the study of a defect in HSE06 (with r²SCAN+rVV10's lattice and size correction) predicts that Va_Te in Cs3AgTe2 [No. 167] has a HSE06 energy separation between the deepest anion vacancy level and the nearer band edge of 1.28 eV and a donor ionisation energy EC − ED calculated with HSE06 of 1.28 eV.

DFT (r2SCAN) predicts that Bi8VSi7O28 [No. 1] has a theoretical bandgap of 0.77 eV.

DFT (r2SCAN) gives the (10-14) surface of CaSc2O [R-3m] a γ_surf of 0.68 J m⁻².

DFT (r2SCAN) predicts that the ScIn2(010) surface [No. 65] (remark: on (010), N next to Sc, H to In and Sc) has a dissociative adsorption barrier of gas-phase NH3 (r2SCAN) of 0.28 eV, a r2SCAN activation energy for dissociation of adsorbed NH3 of 1.39 eV and an ETS for NH3 dissociation in r2SCAN of 0.278 eV.

DFT (r2SCAN) predicts that β-PbTeO3 has a density of 7.37 g/cm^3, an E_compound − E_competing phases of -10 meV atom⁻¹ and a cohesive energy per atom of 3.94 eV per atom. Experimentally, PbTeO3 (tetragonal) has a density of 7.531 g/cm³ (calculated from X-ray cell).

DFT (r2SCAN) predicts that a dilute Cu impurity in Hf3ZrN2 [No. 12] has a ΔH_sol(Cu) of 1.89 eV, a Cu solution enthalpy at saturation of 2.43 eV, a change in crystal volume on incorporating a single copper impurity of 10.8 Å^3 and a heat of solution at saturation minus that from the element of 0.54 eV.

DFT (r2SCAN) predicts that Hf2Zr2C3 [No. 15] has an E_f of -0.96 eV per atom.

r²SCAN+U gives double perovskite Ca2CrTaO6 an E_f of -3.20 eV per atom.